compound & symmetry & method & result \\
\hline
Sr2TeI2 & P-3m1, trigonal & r2SCAN+D3(BJ) & lowest optical phonon at the zone centre (negative if imaginary) 45.08 cm⁻¹ \\
CdGaF6 & R-3, rhombohedral & r2SCAN+SOC & density of states within about 0.2 eV of the Fermi level 1.143 states/eV per atom \\
Mn3Pb & P4mm, tetragonal & DFT-HSE06 & transverse speed of sound in a polycrystal 2.139 km/s; elastic Debye temperature 261.6 K \\
ordered Mg0.25Cd0.5Hg0.25Te & Pm, monoclinic & PET-OMat-S (machine-learned potential) & lowest optical phonon at the zone centre (negative if imaginary) 20.64 cm⁻¹ \\